crystal, system, functional, remark, result
bare (111)-oriented iridium surface, "O atom (bonded to S, and to Ir of the surface) of intact adsorbed SO2, adsorbed at a surface density of 0.98 × 10¹⁴ per cm²", r²SCAN on r²SCAN+rVV10 geometries, -, net Bader charge of the oxygen atom in the ground state -1.13 e; q_Bader(O) with the core hole (hole charge included) -0.75 e; Bader electrons gained by the adsorbate upon core-hole creation (overestimates the charge transfer) 0.78
glassy InGaZnO4, "O atom (of a hydroxyl; neighbours Ga at 1.89 Å (which has 4 O), In at 2.25 Å (6 O); H at 0.984 Å; 0.98 Å from the defect) at interstitial H (charge -1; as a hydroxyl; nearest metals Ga at 2.5 Å, In at 2.7 Å, In at 2.9 Å, In at 2.9 Å and Zn at 3.0 Å)", DFT (r2SCAN), "not checked against measurements; a learned potential made the glass; it may ionize in a larger cell; metals trap two of the electrons, and in HSE06 such forms are almost never as stable as charge +1; includes a lasting rearrangement of the glass; without the cell's charged background, about 0.2 eV higher per unit of positive charge; with the core hole its sign may differ", initial-state contribution to the O 1s binding energy shift from the average over O atoms in the defect-free film 0.53 eV; change in the atom's initial-state O 1s binding energy on introducing the defect 1.08 eV
the gas-phase reaction ZnMe(nBu) → ZnHMe + C4H8, C4H8: 1-butene, ωB97M(2)//PBE0-D3(BJ), not checked against measurements, "heat of reaction at 298 K (ΔH, negative if exothermic) 98.4 kJ/mol"
amorphous In-Ga-Zn oxide (In:Ga:Zn = 3:1:1), "In atom (bonded to 6 O at 2.12 to 2.45 Å), defect-free, quenched sample 2", LAK on r²SCAN geometries, "such values missed their lab check, which had only other elements; a learned potential made the glass; the sign means little, as η is near 1", ¹¹⁵In NQCC (C_Q) -177 MHz